| formula | symmetry | functional | result | lab value |
|---|---|---|---|---|
| KHCO3 | P21/c | r2SCAN+rVV10 | ρ 2.28 g/cc; energy above the convex hull of competing phases -61 meV per atom; E_coh 4.92 eV per atom | density = 2.17 g/cm³ (kalicinite) |
| F6 K1 Ru1 Tl1 | I-4m2 | r²SCAN | ρ 5.07 g/cc; energy above the convex hull of competing phases 23 meV per atom; E_coh 3.92 eV per atom | - |
| SnReF6 | R-3 | r²SCAN | ΔEf -2.3 eV per atom | - |
| U2AsP | C2/c | r2SCAN+rVV10 | max. atomic moment 2.22 Bohr magnetons; Js 0.00 T; modulus of the electron spin polarization P(EF) 0.0 %; energy change from FM to the most stable non-FM ordering -4 meV per magnetic atom | - |
| ScMnSb | P4/nmm | r²SCAN | ρ 6.06 g/cc; energy above the convex hull of competing phases 81 meV per atom; E_coh 3.93 eV per atom; N(EF) 0.48 per eV per atom | - |
| NaSn | I41/acd | HSE06 | calculated direct gap Eg^dir 0.75 eV | - |
| La8 Mg3 Mn4 Ni1 O24 | R-3 | r2SCAN+rVV10 | magnetic moment 0.2 μB/atom | - |
| Cd1 In1 K1 Sb2 | I-4m2 | HSEsol | ΔEf -0.3 eV per atom | - |